Computed values

At the r2SCAN+U+rVV10 level, lishizhenite (ZnFe2(SO4)4·14H2O) shows a number of electrons in occupied 3d states per Zn atom of 10, a VBM-referenced center of mass of the occupied Zn 3d partial DOS of -2.86 eV, a number of electrons in occupied 3d states per Fe atom of 5.6, a VBM-referenced center of mass of the occupied Fe 3d partial DOS of -6.02 eV, a number of electrons in occupied 1s states per H atom of 0.4 and a VBM-referenced center of mass of the occupied H 1s partial DOS of -6.98 eV.